Within DFT-r2SCAN, the (110) facet of ordered Si0.5Ge0.5 in No. 44 (6.9 Å layer with hydrogen surface passivation) is found to have an electron affinity of 3.28 eV.